Crystal & Case & Theory & Average band velocity magnitude at E$_F$ [10⁵ m/s] & Energy relative to the unstrained structure [meV/atom] & Mean in-plane normal stress in the tension-positive convention [GPa] \\
\hline
α-NbPd$_3$ & -2.4% (001) biaxial strain & GGA-PBEsol & 4.621 & 19.18 & -8.806 \\